We ran r²SCAN on HfZrFe10 in Pmmm and found that its N(EF) including spin-orbit coupling is 0.49 per eV per atom and its cohesive energy including spin-orbit coupling is 4.83 eV/atom.
We ran r²SCAN on Ta3Al2 in P4132 and found that its absorption cross section per unit volume of a small sphere in water from 400 to 700 nm is 11 μm²/μm³ and its absorption cross section per unit volume of a small sphere in water from 700 to 1350 nm is 3.6 μm²/μm³.
We ran r2SCAN+U+rVV10 on CsNiFe2Cl8 in C2/m and found that its Cs-site Vzz is -7.06 ×10²¹ V/m², its ηQ(Cs) is 0.77, its magnitude of CQ(Cs) is 0.586 MHz, its highest NQR transition frequency for Cs is 0.117 MHz, its Ni-site Vzz is -1.58 ×10²¹ V/m² and its ηQ(Ni) is 0.21.
When BaNiCrS3 in Cmcm is calculated with r²SCAN, the average net Bader charge per Ba atom is 1.45 e, the average net Bader charge per Ni atom is 0.52 e, the average net Bader charge per Cr atom is 1.35 e and the average net Bader charge per S atom is -1.11 e.